Simulation summary

Bi₂AuAgSr₂ (space group Cm) by vdW-DF-cx (remark: doubtful: it includes the strain energy of another functional's geometry) → mixing energy relative to SrAuBi and SrAgBi in the P63mc structure 0.748 meV per atom